Calculations on Bi1 Rb1 S4 Si1 (space group P21/c, monoclinic) with HSE06 yield a theoretical minimum direct band gap of 2.86 eV, a bandgap calculated with spin–orbit coupling (SOC) of 2.23 eV and a theoretical lowest direct bandgap including spin-orbit interaction of 2.38 eV.
Calculations on AgMgZnF6 (space group C2/c) with r2SCAN yield an Ag 4d orbital occupancy per atom of 9.3, a mean energy of the filled silver 4d states measured from the valence band edge of -2.21 eV, a Zn 3d orbital occupancy per atom of 9.9, a mean energy of the filled zinc 3d states measured from the valence band edge of -3.49 eV, a F 2p orbital occupancy per atom of 5.8 and a mean energy of the filled fluorine 2p states measured from the valence band edge of -3.15 eV.
With r²SCAN+rVV10, we obtain for C13H19NO5 (space group P21, monoclinic) a N 2p orbital occupancy per atom of 3.4 and a mean energy of the filled nitrogen 2p states measured from the valence band edge of -4.80 eV.
With r2SCAN, we obtain for Y2CuGa (space group Fm-3m) an average QTAIM atomic volume of Y of 16.9 Å³, an average QTAIM atomic volume of Cu of 24.4 Å³ and an average QTAIM atomic volume of Ga of 29.7 Å³.